Simulation summary

We ran LAK on r2SCAN geometries on crystalline AlSb (F-43m) containing 6.25 Cd_Al impurities per hundred Al sites (1.1×10²¹ cm⁻³) (ordered doping with neutral centers, lattice parameters constrained to undoped r2SCAN+rVV10 values, excluding spin-orbit coupling) (remark: the same calculation in HSE06 missed its lab check) and found that its optical effective mass (undoped host with as many holes in rigid bands) is 0.446 m_e and its unscreened plasma energy (undoped host with as many holes in rigid bands) is 1.82 eV.
We ran TASK on r2SCAN+rVV10 geometries on antimony-doped 2H-WSe$_2$ (P63/mmc) at a doping concentration of 2.0×10²¹ cm⁻³ (6.25% of Se sites) (neutral dopants periodically arranged in the layered bulk, cell fixed to the undoped r2SCAN+rVV10 one, spin-orbit interaction omitted) (remark: the same calculation in HSE06 missed its lab check; the sampled k-points may miss some valleys) and found that its optical effective mass (undoped host with as many holes in jellium) is 0.873 m_e and its unscreened plasma energy (undoped host with as many holes in jellium) is 1.78 eV.
We ran HSE06 on r2SCAN geometries on the F-43m AlSb host with silicon incorporated at 3.12% of the antimony lattice positions (5.4×10²⁰ cm⁻³) (ordered doping with neutral centers, lattice parameters constrained to undoped r2SCAN+rVV10 values, excluding spin-orbit coupling) (remark: this method missed its lab check) and found that its optical effective mass (undoped host with as many holes in rigid bands) is 0.413 m_e and its unscreened plasma energy (undoped host with as many holes in rigid bands) is 1.34 eV.
When InAlP2 (P-4m2) with Te on 6.25% of the P sites (1.4×10²¹ cm⁻³) (ordered alloy, periodic array of neutral dopants, at the undoped r2SCAN lattice, no spin-orbit coupling) is calculated with HSE06 on r2SCAN geometries (remark: this method missed its lab check; the sampled k-points may miss some valleys), the optical effective mass (undoped host with as many electrons in jellium) is 0.430 m_e and the unscreened plasma energy (undoped host with as many electrons in jellium) is 2.09 eV.
When the F-43m AlAs host with silicon incorporated at 3.12% of the aluminum lattice positions (6.8×10²⁰ cm⁻³) (periodic dopants in the neutral charge state, lattice vectors of the r2SCAN-relaxed undoped host, spin-orbit effects omitted) is calculated with HSE06 on r2SCAN geometries (remark: this method missed its lab check), the optical effective mass (undoped host with as many electrons in rigid bands) is 0.398 m_e and the unscreened plasma energy (undoped host with as many electrons in rigid bands) is 1.54 eV.